Calculated properties

| formula | space group | system | method | remark | result |
|---|---|---|---|---|---|
| rhombohedral titanium gallium nitride (Ti₅Ga₂N₃) | R3̄m, #166 | - | r²SCAN+SOC | - | density of states within about 0.4 eV of the Fermi level 0.446 states/eV per atom |
| Zr4InGe | P4/mcc | neutral Ge vacancy, 24-atom cell | HSE06 hybrid DFT | - | density of states within about 0.4 eV of the Fermi level 0.705 states/eV per atom |
| orthorhombic iron nickel boride (Fe₇NiB₄) | Amm2, #38 | - | DFT-LDA | - | density of states within about 0.4 eV of the Fermi level 0.863 states/eV per atom; spin polarisation near the Fermi level -13.50 %; largest spin moment on one atom 1.927 μB |
| Pt4S3Se5 | Cm | - | rVV10 | - | density of states within about 0.4 eV of the Fermi level 0.238 states/eV per atom |
| CeNi2Si2 | I4/mmm | - | rev-vdW-DF2 | - | density of states within about 0.4 eV of the Fermi level 1.815 states/eV per atom |
| tetragonal SnSi₄CGe₄ | I4̄m2, #119 | B-on-C substitution, substituted fraction x = 1/5 | HSE06 hybrid DFT | - | density of states within about 0.4 eV of the Fermi level 0.099 states/eV per atom |
| orthorhombic intermetallic TaNb₂Mo₃ | Pmma, #51 | neutral antisite Ta on the Nb sublattice (next to 4 Mo and 4 Nb), calculated in a cell of 24 atoms | HSE06 hybrid DFT | - | density of states within about 0.4 eV of the Fermi level 0.642 states/eV per atom |
| orthorhombic intermetallic Mn₄Cr₃Ru | Pmmm, #47 | - | DFT (PBEsol) | doubtful | density of states within about 0.4 eV of the Fermi level 1.322 states/eV per atom; spin polarisation near the Fermi level 9.32 %; highest zone-centre vibration of the computed cell 309.8 cm⁻¹; largest spin moment on one atom 2.036 μB |